crystal  symmetry  functional  remark  mixing enthalpy with respect to Cmcm BaYAgSSe2 and Cmcm BaInAgSSe2 [meV per atom]
monoclinic Ba2YInAg2S2Se4  C2/m, monoclinic  MACE-MPA-0 (machine-learned potential)  doubtful: the cell and its end members may not have kept one structure  -7.297